Computed values

With PBE, we obtain for a nanosheet of W$_{3}$SSe$_{5}$ (remark: doubtful) an E$_{vac}$ − E$_{CBM}$ of 3.48 eV.
Calculations on a nanosheet of ZrSSe with r2SCAN (remark: doubtful) yield an E$_{vac}$ − E$_{CBM}$ of 5.63 eV.
With HSE06@PBE, we obtain for a nanosheet of Bi$_{3}$Sb$_{3}$SeS$_{2}$Te$_{6}$ (remark: doubtful) an E$_{vac}$ − E$_{CBM}$ of 3.78 eV.
Calculations on a sheet of BiSbSeTe2 with PBEsol (remark: doubtful) yield an E$_{vac}$ − E$_{CBM}$ of 4.53 eV.
Calculations on a nanosheet of ordered SnS$_{0.5}$Se$_{1.5}$ with HSE06 (remark: doubtful) yield an E$_{vac}$ − E$_{CBM}$ of 5.01 eV.
With PBEsol, we obtain for a nanosheet of diyttrium triselenide (Y$_{2}$Se$_{3}$) an E$_{vac}$ − E$_{CBM}$ of 4.72 eV.
Calculations on a nanosheet of ordered Ge$_{0.5}$Sn$_{0.5}$Se$_{2}$ with PW91 yield an E$_{vac}$ − E$_{CBM}$ of 5.51 eV.
Calculations on a nanosheet of moly disulfide (MoS$_{2}$) with PBE yield an E$_{vac}$ − E$_{CBM}$ of 4.25 eV.
With PBE, we obtain for a sheet of Ge2SSe an E$_{vac}$ − E$_{CBM}$ of 3.58 eV.
Calculations on a nanosheet of ordered W$_{0.5}$Mo$_{0.5}$Se$_{2}$ with SCAN yield an E$_{vac}$ − E$_{CBM}$ of 3.89 eV.
With PBEsol, we obtain for a nanosheet of MgPbO$_{2}$ (+4% biaxial strain in its plane) an E$_{vac}$ − E$_{CBM}$ of 2.91 eV.
With HSE06, we obtain for a nanosheet of MoSeTe (remark: doubtful) an E$_{vac}$ − E$_{CBM}$ of 3.38 eV.
Calculations on a sheet of ZrS2 with optB88-vdW yield an E$_{vac}$ − E$_{CBM}$ of 5.58 eV.
Calculations on a nanosheet of LaTe$_{2}$I$_{2}$ (on the lattice of HfTe2I2) with PBEsol yield an E$_{vac}$ − E$_{CBM}$ of 4.90 eV.
Calculations on a nanosheet of tungsten(IV) telluride (WTe$_{2}$) with PBEsol yield an E$_{vac}$ − E$_{CBM}$ of 3.55 eV.
Calculations on a sheet of NiSbS3 with PBEsol yield an E$_{vac}$ − E$_{CBM}$ of 4.68 eV.
Calculations on a sheet of BiInSeTe2 with PBE+D3(BJ) (remark: doubtful) yield an E$_{vac}$ − E$_{CBM}$ of 4.81 eV.
Calculations on a nanosheet of MoSSe (+0.5% biaxial strain in its plane) with PBE (remark: doubtful) yield an E$_{vac}$ − E$_{CBM}$ of 4.56 eV.
With vdW-DF2, we obtain for a nanosheet of SnSSe (remark: doubtful) an E$_{vac}$ − E$_{CBM}$ of 6.14 eV.
Calculations on a nanosheet of ordered SiAs$_{0.5}$P$_{0.5}$ (-1% biaxial strain in its plane) with PBE yield an E$_{vac}$ − E$_{CBM}$ of 3.79 eV.
With vdW-DF, we obtain for a nanosheet of ordered Zn$_{0.5}$Cd$_{0.5}$Cl$_{2}$ an E$_{vac}$ − E$_{CBM}$ of 3.88 eV.
Calculations on a nanosheet of germanium(II) selenide (GeSe) (on the lattice of GeS) with HSE06@PBE yield an E$_{vac}$ − E$_{CBM}$ of 3.24 eV.
Calculations on a nanosheet of PbSnO$_{2}$ (+2% uniaxial strain in its plane, at right angles to a shortest lattice vector, other dimensions held) with optB88-vdW yield an E$_{vac}$ − E$_{CBM}$ of 2.56 eV.
Calculations on a nanosheet of ordered In$_{0.5}$Ga$_{0.5}$Se (-1.5% biaxial strain in its plane) with PBE (remark: doubtful) yield an E$_{vac}$ − E$_{CBM}$ of 4.37 eV.